| Formula | Symmetry | Functional | Bulk modulus [GPa] |
|---|---|---|---|
| LaAgMgCd4 | P4/mmm | HSE12s | 46 |
| BaCuP | P-6m2 | PET-OMAD-S (machine-learned potential) | 59 |
| Ta4NbMo7 | I4/mmm | SevenNet-0 (machine-learned potential) | 228 |
| NiAlSn | F-43m | PBEsol | 116 |